Simulation summary

amorphous SiNH (atomic ratio Si:N:H = 45:30:25, mass density 2.407 g cm⁻³) by r²SCAN with HSE06's shift (remark: a learned potential made the glass; this method failed a lab check: refractive index) → real part of the refractive index at 633 nm 2.626
amorphous Ge55Ta45 oxide by r²SCAN+rVV10 (remark: a learned potential made the glass) → dens. 5.787 g cm⁻³, Young's modulus 75.1 GPa, average number of nearest neighbors per cation 4.85, mean bond length 1.856 Å, formation energy relative to the pure elements -2.35 eV/atom